DFT results

Crystal & Space group & Case & Functional & Remark & Result & experiment \\
\hline
A15 triniobium aluminide & Pm-3n, no. 223 & - & rVV10 & - & density of states within about 0.4 eV of the Fermi level 1.283 states/eV per atom & - \\
wurtzite cadmium sulphide(10-10) & - & d_slab = 7.2 Å & DFT (PBEsol) & - & electron affinity 4.4 eV & CdS (P63mc): electron affinity = 4.5 eV \\
MnFePtNi & P4mm, no. 99 & - & MACE-MPA-0 (machine-learned potential) & without LO-TO splitting & highest zone-center phonon frequency 237 cm-1 & - \\
ordered Hf0.5Zr0.5N & P4/nmm, no. 129 & chlorine atom occupying a nitrogen lattice site (ClN) (next to 5 Hf and 1 Zr), 1 out of 16 & DFT (PBEsol) & - & substitution energy 4.8 eV & - \\
TaVC2(110) & P4/mmm, no. 123 & d_slab = 4.3 Å & DFT (PBEsol) & - & surface energy 1.8 J/m2 & - \\
CoSb3 (cobalt triantimonide) & Im-3, no. 204 & ruthenium atom occupying a cobalt lattice site (RuCo), 1 out of 8 & DFT (PBEsol) & - & computed gap between filled and empty levels 0.000 eV & - \\
Pb2SnSe2Te(100) & Imm2, no. 44 & d_slab = 8.7 Å & hybrid DFT (HSE06) & - & computed band gap 1.1 eV & - \\
Sc2Ta2Al3 & Cmmm & neutral Ta-on-Sc antisite, 28-atom cell, from the pure elements & DFT (PBE) & doubtful: it includes the strain energy of another functional's geometry & formation energy 0.4 eV & - \\